Computed values

Formula  Space group  System  Functional  Remark  Result
monoclinic InGaZnO₄ (IGZO)  P2/m  Al substitutional on Ga adjacent to an O vacancy defect, ordered cations, at the O site with nearest neighbours 1 Ga + 3 In (d_avg = 2.15 Å), spin moment 0 μB in the +2 charge state and 1 μB in the +1 charge state  HISS  one charge is never the lowest (negative U); the pair isn't bound at some charges; such values missed their lab check  E_rel (q = +2, from the q = +1 geometry) 1.15 eV; mean number of phonons emitted (Huang–Rhys factor) on relaxing in charge state +2 from the charge +1 geometry 42; effective phonon energy ħΩ in charge state +2, along the +2/+1 configuration coordinate 23 meV; effective phonon energy ħΩ in charge state +1, along the +2/+1 configuration coordinate 22 meV; photoluminescence linewidth at 0 K for recombination of a valence-band hole with the defect in charge state +1 0.47 eV
beta-silicon nitride  P6₃/m  interstitial C atom, spin-polarized, total moment 1 μB at charge state +1 and 2 μB at charge state 0, not the lowest-energy structure but a metastable one at charge state +1  hybrid DFT (HSE06)  from an extrapolated curve; such values missed their lab check  E_rel (q = +1, from the q = 0 geometry) 1.76 eV
4H-SiC  P63mc  interstitial Ag, net spin 1 μB at charge +2 and 0 μB at charge +1, in a metastable form at charge +1  DFT (r2SCAN)  such values missed their lab check  E_rel (q = +2, from the q = +1 geometry) 0.26 eV; mean number of phonons emitted (Huang–Rhys factor) on relaxing in charge state +2 from the charge +1 geometry 4.0; effective phonon energy ħΩ in charge state +2, along the +2/+1 configuration coordinate 54 meV; E_rel (q = +1, from the q = +2 geometry) 0.27 eV; mean number of phonons emitted (Huang–Rhys factor) on relaxing in charge state +1 from the charge +2 geometry 4.0; effective phonon energy ħΩ in charge state +1, along the +2/+1 configuration coordinate 55 meV
monoclinic zirconium dioxide  -  S substitutional on O, at the O site with 3 Zr neighbors (average distance 2.09 Å), spin moment 0 μB in the +6 charge state and 1 μB in the +5 charge state, with the +5 charge state in a metastable structure  DFT (r2SCAN)  it has rearranged away from the named sites; one charge is never the lowest (negative U); an unsure charge correction; from an extrapolated curve; such values missed their lab check  E_rel (q = +5, from the q = +6 geometry) 0.67 eV; mean number of phonons emitted (Huang–Rhys factor) on relaxing in charge state +5 from the charge +6 geometry 14
GaN (gallium nitride)  -  interstitial Ti atom, spin-polarized, total moment 1 μB at charge state +3 and 2 μB at charge state +2  DFT (r2SCAN)  such values missed their lab check  E_rel (q = +3, from the q = +2 geometry) 0.73 eV
alpha-quartz silica  P3₂21  interstitial Li atom, spin-polarized, total moment 1 μB at charge state 0 and 0 μB at charge state -1  DFT (r2SCAN)  one charge is never the lowest (negative U); such values missed their lab check  E_rel (q = 0, from the q = -1 geometry) 2.13 eV
GaAs (gallium arsenide)  -  As vacancy defect, spin-polarized, total moment 0 μB at charge state +3 and 1 μB at charge state +2  DFT (r2SCAN)  one charge is never the lowest (negative U); one charge would lose its carrier to a band; such values missed their lab check  E_rel (q = +3, from the q = +2 geometry) 0.40 eV; mean number of phonons emitted (Huang–Rhys factor) on relaxing in charge state +3 from the charge +2 geometry 33; effective phonon energy ħΩ in charge state +3, along the +3/+2 configuration coordinate 12 meV; E_rel (q = +2, from the q = +3 geometry) 0.32 eV; mean number of phonons emitted (Huang–Rhys factor) on relaxing in charge state +2 from the charge +3 geometry 28; effective phonon energy ħΩ in charge state +2, along the +3/+2 configuration coordinate 11 meV
monoclinic hafnia  -  interstitial H atom adjacent to an interstitial H atom, spin-polarized, total moment 0 μB at charge state 0 and 1 μB at charge state -1  hybrid DFT (HSE06)  one charge is never the lowest (negative U); such values missed their lab check  E_rel (q = 0, from the q = -1 geometry) 1.54 eV
alpha-Al2O3  R-3c  vacancy of Al, net spin 3 μB at charge +2 and 2 μB at charge +1  DD-r²SCAN  the same atoms are lower as another defect; such values missed their lab check  E_rel (q = +2, from the q = +1 geometry) 1.54 eV; mean number of phonons emitted (Huang–Rhys factor) on relaxing in charge state +2 from the charge +1 geometry 22; effective phonon energy ħΩ in charge state +2, along the +2/+1 configuration coordinate 62 meV; E_rel (q = +1, from the q = +2 geometry) 1.68 eV; mean number of phonons emitted (Huang–Rhys factor) on relaxing in charge state +1 from the charge +2 geometry 23; effective phonon energy ħΩ in charge state +1, along the +2/+1 configuration coordinate 67 meV
hexagonal lanthana  -  Mn substitutional on La, spin-polarized, total moment 3 μB at charge state +1 and 4 μB at charge state 0, not the lowest-energy structure but a metastable one at charge state 0  DFT (r2SCAN)  one charge is never the lowest (negative U); such values missed their lab check  E_rel (q = +1, from the q = 0 geometry) 1.29 eV; mean number of phonons emitted (Huang–Rhys factor) on relaxing in charge state +1 from the charge 0 geometry 33; effective phonon energy ħΩ in charge state +1, along the +1/0 configuration coordinate 35 meV; E_rel (q = 0, from the q = +1 geometry) 1.43 eV; mean number of phonons emitted (Huang–Rhys factor) on relaxing in charge state 0 from the charge +1 geometry 39; effective phonon energy ħΩ in charge state 0, along the +1/0 configuration coordinate 33 meV
Si (silicon)  -  Sb–vacancy pair (E center), spin-polarized, total moment 1 μB at charge state 0 and 0 μB at charge state -1, not the lowest-energy structure but a metastable one at charge state 0  DD-r²SCAN  the spin is unsure; may be a broken-symmetry spin state; it has rearranged away from the named sites; a lower electronic state was found; such values missed their lab check  E_rel (q = 0, from the q = -1 geometry) 0.27 eV; E_rel (q = -1, from the q = 0 geometry) 0.53 eV
GaSb (gallium antimonide)  -  P substitutional on Ga  r²SCAN+rVV10 with HSE06 band edges  an unsure finite-size correction; unreliable, as a larger cell changes the relaxation energy greatly  relaxation energy E_rel (hole capture, initial charge 0) 0.13 eV; mean phonon energy ħω for hole capture at q = 0 19 meV
C  Fd-3m  vacancy of C, net spin 3 μB at charge -1 and 2 μB at charge -2  hybrid DFT (HSE06)  such values missed their lab check  E_rel (q = -1, from the q = -2 geometry) 0.10 eV; mean number of phonons emitted (Huang–Rhys factor) on relaxing in charge state -1 from the charge -2 geometry 1.2; effective phonon energy ħΩ in charge state -1, along the -1/-2 configuration coordinate 80 meV; E_rel (q = -2, from the q = -1 geometry) 0.10 eV; mean number of phonons emitted (Huang–Rhys factor) on relaxing in charge state -2 from the charge -1 geometry 1.2; effective phonon energy ħΩ in charge state -2, along the -1/-2 configuration coordinate 81 meV
β-gallium(III) oxide  C2/m  As substitutional on O, at the O site with 3 Ga neighbors (average distance 1.91 Å), spin moment 0 μB in the +1 charge state and 1 μB in the 0 charge state, with the +1 charge state in a metastable structure  DD-r²SCAN  a lower electronic state was found; one charge is never the lowest (negative U); from an extrapolated curve; such values missed their lab check  E_rel (q = 0, from the q = +1 geometry) 2.42 eV
AlN (aluminum nitride)  -  Be substitutional on Al adjacent to an Al vacancy defect, spin-polarized, total moment 1 μB at charge state +1 and 0 μB at charge state 0, not the lowest-energy structure but a metastable one at charge state +1  DFT (r2SCAN)  the same atoms are lower as another defect; may be a broken-symmetry spin state; the spin is unsure; from an extrapolated curve; such values missed their lab check  E_rel (q = +1, from the q = 0 geometry) 0.69 eV; mean number of phonons emitted (Huang–Rhys factor) on relaxing in charge state +1 from the charge 0 geometry 13
monoclinic HfZrO₄ (HZO)  Pc  Pt substitutional on Hf, spin-polarized, total moment 0 μB at charge state -2 and 1 μB at charge state -3, not the lowest-energy structure but a metastable one at charge state -3  DD-r²SCAN  one charge is never the lowest (negative U); such values missed their lab check  E_rel (q = -2, from the q = -3 geometry) 1.55 eV; mean number of phonons emitted (Huang–Rhys factor) on relaxing in charge state -2 from the charge -3 geometry 31; effective phonon energy ħΩ in charge state -2, along the -2/-3 configuration coordinate 47 meV; E_rel (q = -3, from the q = -2 geometry) 1.37 eV; mean number of phonons emitted (Huang–Rhys factor) on relaxing in charge state -3 from the charge -2 geometry 32; effective phonon energy ħΩ in charge state -3, along the -2/-3 configuration coordinate 38 meV